monoclinic Li₂In₅ (space group C2/m, monoclinic); r2SCAN; net magnetic moment μ: 0.0 μB/atom
SrCaSi (space group Pnma); Meep, on r2SCAN with the gap of HSE06; ER of the wire-grid polarizer (WGP) at 193 nm: 10.3 dB; TM transmittance of the wire-grid polarizer at 193 nm: 23 %